Y2Rh3Cu (R-3m) by r2SCAN → states at the Fermi level 0.76 per eV per atom